When trigonal NaInNpCl6 (space group P-31c) is calculated with r²SCAN+rVV10 shifted to the HSE06 gap, the calculated excess of the optical onset over the energy gap is 0.15 eV, the direct absorption onset at α = 10 μm⁻¹ is 2.22 eV, the coefficient of direct absorption for 589 nm light is 0.00 per μm and the maximum theoretical PV efficiency for a 0.5-micrometer-thick absorber (direct absorption only) is 14.0 %.
When triclinic AlSb2Se2Cl4 (space group P-1) is calculated with r²SCAN+rVV10 shifted to the HSE06 gap, the calculated excess of the optical onset over the energy gap is 0.13 eV, the direct absorption onset at α = 10 μm⁻¹ is 2.63 eV, the coefficient of direct absorption for 589 nm light is 1.1 per μm and the maximum theoretical PV efficiency for a 0.5-micrometer-thick absorber (direct absorption only) is 21.1 %.
When orthorhombic RbGe3As3 (space group Pnma) is calculated with r²SCAN+rVV10 shifted to the HSE06 gap, the calculated excess of the optical onset over the energy gap is 0.21 eV, the direct absorption onset at α = 10 μm⁻¹ is 2.26 eV, the coefficient of direct absorption for 589 nm light is 9.1 per μm and the maximum theoretical PV efficiency for a 0.5-micrometer-thick absorber (direct absorption only) is 27.5 %.
When monoclinic Rb3ErTm2Te6 (space group C2/m) is calculated with r²SCAN+rVV10 shifted to the HSE06 gap (remark: 4f levels left out), the calculated excess of the optical onset over the energy gap is 1.04 eV, the direct absorption onset at α = 10 μm⁻¹ is 3.07 eV, the coefficient of direct absorption for 589 nm light is 0.00 per μm and the maximum theoretical PV efficiency for a 0.5-micrometer-thick absorber (direct absorption only) is 2.7 %.
When rhombohedral ZnRhF6 (space group R-3) is calculated with r²SCAN shifted to the HSE06 gap, the calculated excess of the optical onset over the energy gap is 0.04 eV, the direct absorption onset at α = 10 μm⁻¹ is 2.33 eV, the coefficient of direct absorption for 589 nm light is 0.00 per μm and the maximum theoretical PV efficiency for a 0.5-micrometer-thick absorber (direct absorption only) is 10.2 %.
When SrTaO2N (space group Ama2) is calculated with r²SCAN shifted to the HSE06 gap, the calculated excess of the optical onset over the energy gap is 0.18 eV, the direct absorption onset at α = 10 μm⁻¹ is 3.12 eV, the coefficient of direct absorption for 589 nm light is 0.00 per μm and the maximum theoretical PV efficiency for a 0.5-micrometer-thick absorber (direct absorption only) is 15.4 %.
We ran r²SCAN shifted to the HSE06 gap on triclinic Cr2RuSe4 (space group P-1) and found that its calculated excess of the optical onset over the energy gap is 0.20 eV, its direct absorption onset at α = 10 μm⁻¹ is 1.22 eV, its coefficient of direct absorption for 589 nm light is 29 per μm and its maximum theoretical PV efficiency for a 0.5-micrometer-thick absorber (direct absorption only) is 18.5 %.
When RbNa2PSe4 (space group P-421c) is calculated with r²SCAN+rVV10 shifted to the HSE06 gap, the calculated excess of the optical onset over the energy gap is 0.80 eV, the direct absorption onset at α = 10 μm⁻¹ is 4.07 eV, the coefficient of direct absorption for 589 nm light is 0.00 per μm and the maximum theoretical PV efficiency for a 0.5-micrometer-thick absorber (direct absorption only) is 3.5 %.